HfGeSi4O12 (space group C2), at 9 GPa
functional: DFT-PBEsol
remark: doubtful
orientationally averaged effective hole mass (harmonic average): 6.482 m_0